First-principles data

r²SCAN+rVV10 gives the polar Pca2₁ phase of HfO$_2$ with 12.5 cat.% Gd and compensating vacancies on 3.12% of O sites ((111) film at +2% biaxial strain, one quasi-random Hf28Gd4O62 cell, uniform polarization reversal with oxygen crossing the cation planes, through Pbcm) a mean travel of the anions relative to the cations of 0.802 Å and an effective charge of an anion over its travel of -2.02 e.